Simulation summary

ordered Ga₀.₈₇₅Al₀.₁₂₅Sb (Amm2) / PBEsol / calculated gap between filled and empty levels: 0.028 eV
Ga₈As₅SeSb₂ (C2), far configuration / LDA / calculated gap between filled and empty levels: 0.000 eV
magnesium metagermanate ilmenite, P at the O position, 1-in-24 replacement / optB86b-vdW / calculated gap between filled and empty levels: 0.805 eV
Sn₅Ge₃Si₄ (P3m1), N at the Ge position (site 1 of 3), 1-in-9 replacement / PBEsol / calculated gap between filled and empty levels: 0.000 eV